Computed values

According to optB88-vdW, substitutional tantalum on the titanium site in TiIrZn2 (#216) (site fraction 1/8) (remark: doubtful: it includes the strain energy of another functional's geometry) has an energy of substitution of 0.6 eV.
At the TM level, substitutional copper on the palladium site in SrPd4In (#216) (site fraction 1/16) (remark: doubtful: it includes the strain energy of another functional's geometry) shows an energy of substitution of 0.3 eV.
According to SevenNet-l3i5 (machine-learned potential), substitutional fluorine on the sulfur site (3-fold site) in a sheet of discandium trisulfide (site fraction 1/21) has an energy of substitution of -3.1 eV.
At the r2SCAN level, a substitutional manganese dopant in bcc elemental chromium (site fraction 1/32) (remark: doubtful: the cells may be in different spin or electronic states, so their differences needn't come from the stated change) shows an energy of substitution of -7.9 eV.